{"compound": "low-cristobalite SiO2 (101) facet terminated by single silanols at 4.9/nm²", "system": "C atom (in C6H19HfInN3O2; bonded to 3 H and N; 1.3 Å above the adsorbate-free surface's top heavy atom) of the adsorbed product of the step In-O-H* + Hf(NMe2)4 → In-O-Hf(NMe2)3* + HNMe2 (earlier: InMe3 binds at O-H and loses Me as CH4, then H2O replaces the grafted group's Me with OH, releasing CH4 (twice)), coverage = 0.61/nm2", "method": "HSE06 ΔSCF on r2SCAN+rVV10 geometries", "remark": "not checked against measurements; the product may have lower forms", "core-level C 1s binding-energy shift (relative to C bonded to 3 H and N in gaseous Hf(NMe2)4) [eV]": -0.09}
{"compound": "bare Ru(0001) slab", "system": "C atom (in C3H9Si; bonded to 3 H and Si; one of 3 alike) of the adsorbed product of the step SiMe3(NMe2) → SiMe3* + NMe2*, coverage = 0.99/nm2", "method": "r2SCAN ΔSCF on r2SCAN+rVV10 geometries", "remark": "not checked against measurements; the product may have lower forms", "core-level C 1s binding-energy shift (relative to C bonded to 3 H and Si in gaseous SiMe3(NMe2), after adding the adsorbate-free surface's work function) [eV]": -1.28, "initial-state part of the C 1s shift (relative to C bonded to 3 H and Si in gaseous SiMe3(NMe2), after adding the adsorbate-free surface's work function) [eV]": 0.96, "final-state (screening) part of the C 1s shift (relative to C bonded to 3 H and Si in gaseous SiMe3(NMe2), after adding the adsorbate-free surface's work function) [eV]": -2.24}
{"compound": "bare NiAl(110)", "system": "C atom (bonded to 3 H and N; one of 2 alike) of intact adsorbed SiH3(NMe2), coverage 1.08 per nm²", "method": "PBEsol ΔSCF on r2SCAN+rVV10 geometries", "remark": "not checked against measurements", "core-level C 1s binding-energy shift (relative to C bonded to 3 H and N in gaseous SiH3(NMe2), after adding the adsorbate-free surface's work function) [eV]": -0.86}
{"compound": "(11-20) 4H-SiC with a nitrided SiO2 dielectric", "system": "C atom (bonded to 4 Si at 1.87 to 1.90 Å; 2.2 Å into the 4H-SiC from the interface) in a stack", "method": "r2SCAN ΔSCF on HSE06 geometries", "remark": "atoms' shifts narrowly missed their lab check; one small model of the interface", "core-level C 1s binding-energy shift (relative to the mean line inside the 4H-SiC) [eV]": 0.15}
{"compound": "bare, unpassivated amorphous InGaZnO4", "system": "C atom (in CHO2; bonded to H and 2 O) of reacted HCOOH (split into CHO2 (on In and Zn) and H (on O)), coverage = 0.86/nm2", "method": "r2SCAN ΔSCF on r2SCAN+rVV10 geometries", "remark": "not checked against measurements; one small patch, and a learned potential made the glass; other products may be lower; less sure, as electrons probably drifted into a level that the hole pulls down", "core-level C 1s binding-energy shift (relative to C bonded to H and 2 O in gaseous HCOOH) [eV]": -1.04, "final-state (screening) part of the C 1s shift (relative to C bonded to H and 2 O in gaseous HCOOH) [eV]": -2.17}
{"compound": "bare Mo(110) slab", "system": "C atom (bonded to 3 H and C) of intact adsorbed SiMe3(OEt), coverage = 0.89/nm2", "method": "r2SCAN ΔSCF on r2SCAN+rVV10 geometries", "remark": "not checked against measurements", "core-level C 1s binding-energy shift (relative to C bonded to 3 H and C in gaseous SiMe3(OEt), after adding the adsorbate-free surface's work function) [eV]": -0.65, "initial-state part of the C 1s shift (relative to C bonded to 3 H and C in gaseous SiMe3(OEt), after adding the adsorbate-free surface's work function) [eV]": 1.58, "final-state (screening) part of the C 1s shift (relative to C bonded to 3 H and C in gaseous SiMe3(OEt), after adding the adsorbate-free surface's work function) [eV]": -2.23}
{"compound": "clean monoclinic HfO2(-111) surface", "system": "C atom (bonded to 3 H and N; one of 5 alike) of intact adsorbed HfCp(NMe2)3, coverage = 0.76/nm2", "method": "HSE06 ΔSCF on r2SCAN+rVV10 geometries", "remark": "not checked against measurements", "core-level C 1s binding-energy shift (relative to C bonded to 3 H and N in gaseous HfCp(NMe2)3) [eV]": -0.54}
{"compound": "hydroxylated α-Al2O3(0001), with 15.3 bridging OH per nm²", "system": "C atom (in C13H17HfO; bonded to 3 H and C; C-C 1.49 Å) of the adsorbed product of the step O-H* + Hf(MeCp)2Me(OMe) → O-Hf(MeCp)2(OMe)* + CH4, coverage 0.73 per nm²", "method": "PBEsol ΔSCF on r2SCAN+rVV10 geometries", "remark": "not checked against measurements; the product may have lower forms", "core-level C 1s binding-energy shift (relative to C bonded to 3 H and C in gaseous Hf(MeCp)2Me(OMe)) [eV]": -1.93}
{"compound": "bare (010) surface of NiSi (space group Pnma, b < a and b < c)", "system": "C atom (bonded to 3 H and Pt; C-Pt 2.05 Å; one of 2 alike) of intact adsorbed Pt(MeCp)Me3, coverage = 0.89/nm2", "method": "RPBE ΔSCF on r2SCAN+rVV10 geometries", "remark": "not checked against measurements; the thin slab distorts; the surface is metastable, as it has a lower form; partly dissociated, with a bond stretched by over 18%; at best metastable, as a reacted form is lower", "core-level C 1s binding-energy shift (relative to C bonded to 3 H and Pt in gaseous Pt(MeCp)Me3, after adding the adsorbate-free surface's work function) [eV]": -0.73}
{"compound": "(2×2)-O_fcc/Ir(111) at θ_O = 0.25", "system": "C atom (bonded to 3 H and In; one of 3 alike) of intact adsorbed InMe3, coverage = 0.98/nm2", "method": "r2SCAN ΔSCF on r2SCAN+rVV10 geometries", "remark": "not checked against measurements; at best metastable, as a reacted form is lower", "core-level C 1s binding-energy shift (relative to C bonded to 3 H and In in gaseous InMe3, after adding the adsorbate-free surface's work function) [eV]": -1.75, "initial-state part of the C 1s shift (relative to C bonded to 3 H and In in gaseous InMe3, after adding the adsorbate-free surface's work function) [eV]": 0.59, "final-state (screening) part of the C 1s shift (relative to C bonded to 3 H and In in gaseous InMe3, after adding the adsorbate-free surface's work function) [eV]": -2.34}
{"compound": "pristine (001) facet of C54-type TiSi2", "system": "C atom (bonded to 3 H and C, and to Ti of the surface; one of 2 alike) of intact adsorbed GaEt3, coverage = 0.64/nm2", "method": "r2SCAN ΔSCF on r2SCAN+rVV10 geometries", "remark": "not checked against measurements; the thin slab distorts; the surface is metastable, as it has a lower form; at best metastable, as a reacted form is lower", "core-level C 1s binding-energy shift (relative to C bonded to 3 H and C in gaseous GaEt3, after adding the adsorbate-free surface's work function) [eV]": -1.56, "initial-state part of the C 1s shift (relative to C bonded to 3 H and C in gaseous GaEt3, after adding the adsorbate-free surface's work function) [eV]": 0.90, "final-state (screening) part of the C 1s shift (relative to C bonded to 3 H and C in gaseous GaEt3, after adding the adsorbate-free surface's work function) [eV]": -2.46}
{"compound": "bare W(110) slab", "system": "C atom (in C2H5; bonded to 2 H and C, and to 3 W of the surface) of reacted EtI (split into C2H5 (on W) and I (on W)), coverage = 0.88/nm2", "method": "r2SCAN ΔSCF on r2SCAN+rVV10 geometries", "remark": "not checked against measurements; other products may be lower", "core-level C 1s binding-energy shift (relative to C bonded to 2 H, C and I in gaseous EtI, after adding the adsorbate-free surface's work function) [eV]": -1.76, "initial-state part of the C 1s shift (relative to C bonded to 2 H, C and I in gaseous EtI, after adding the adsorbate-free surface's work function) [eV]": 1.21, "final-state (screening) part of the C 1s shift (relative to C bonded to 2 H, C and I in gaseous EtI, after adding the adsorbate-free surface's work function) [eV]": -2.97}
{"compound": "pristine RuAl(110)", "system": "C atom (bonded to H and 2 C, and to Ru of the surface) of intact adsorbed Ru(EtCp)2, coverage = 1.00/nm2", "method": "PBEsol ΔSCF on r2SCAN+rVV10 geometries", "remark": "not checked against measurements; partly dissociated, with a bond stretched by over 18%; at best metastable, as a reacted form is lower", "core-level C 1s binding-energy shift (relative to C bonded to H, 2 C and Ru in gaseous Ru(EtCp)2, 1.43, 1.43 and 2.18 Å from its heavy neighbours, after adding the adsorbate-free surface's work function) [eV]": -0.57}
{"compound": "β-silicon nitride", "space_group": "P63/m", "system": "substitutional C on the Si site next to a N-site vacancy, charge -1, on the N site with 3 Si at 1.73 to 1.74 Å, atom: C with 3 N at 1.55 to 1.56 Å, part of the defect", "method": "HSE06 ΔSCF on r2SCAN geometries", "remark": "such values missed their lab check", "core-level C 1s binding-energy shift (relative to C on Si's site at charge 0) [eV]": -4.51}
{"compound": "bare Si(100) p(2×2) surface with tilted dimers", "system": "C atom (bonded to 3 H and Al; one of 2 alike) of intact adsorbed AlMe2Cl, coverage = 0.85/nm2", "method": "r2SCAN ΔSCF on r2SCAN+rVV10 geometries", "remark": "not checked against measurements; partly dissociated, with a bond stretched by over 18%; at best metastable, as a reacted form is lower", "core-level C 1s binding-energy shift (relative to C bonded to 3 H and Al in gaseous AlMe2Cl) [eV]": -1.65, "initial-state part of the C 1s shift (relative to C bonded to 3 H and Al in gaseous AlMe2Cl) [eV]": -0.08, "final-state (screening) part of the C 1s shift (relative to C bonded to 3 H and Al in gaseous AlMe2Cl) [eV]": -1.57}
{"compound": "bare Rh(111) slab", "system": "C atom (bonded to H and 2 C, and to Rh of the surface; one of 6 alike) of intact adsorbed benzene, coverage = 1.01/nm2", "method": "PBEsol ΔSCF on r2SCAN+rVV10 geometries", "remark": "not checked against measurements", "core-level C 1s binding-energy shift (relative to C bonded to H and 2 C in gaseous C6H6, after adding the adsorbate-free surface's work function) [eV]": -0.76}